Computed values

compound	case	functional	remark	bond-averaged H-O ICOHP for added H atoms with O coordination number 1 [eV]	mean BO(H–O) by ICOBI, added H bonded to 1 O
(10-10)-oriented wurtzite ZnO with 6.0 HBr/nm² adsorbed on a previously adsorbate-free surface	1.34 nm² slab cell	r2SCAN+rVV10	a rebuilt layer, which a real surface needn't reach; from a provisional projection	-9.07	0.73